Calculated properties

We ran r2SCAN+rVV10 on K2MnS4Ti (#70) and found that its average volume per atom is 27 Å3/atom.

We ran r2SCAN on AlAu2BaGe (#129) and found that its average volume per atom is 23 Å3/atom.

When CCaCl2EuN2 (#8) is calculated with r2SCAN, the average volume per atom is 19 Å3/atom.

We ran r2SCAN+rVV10 on C12H12N4NiO4 (#70) and found that its average volume per atom is 10 Å3/atom.